Calculated properties

At the r2SCAN+rVV10 level, a surface O atom (bonded to Si, and to Zr of the adsorbate; 0.1 Å above the adsorbate-free surface's top heavy atom) beside reacted Zr(NEt2)4 (turned into C16H42N4Zr (with H2 from the slab, on O)) on α-cristobalite SiO2(101) with 4.9 single silanols per nm² (coverage 0.61 per nm²) (remark: other products may be lower) shows a d(O–Si) of 1.60 Å and a distance from surface O to the bonded Zr atom of the adsorbate of 2.04 Å.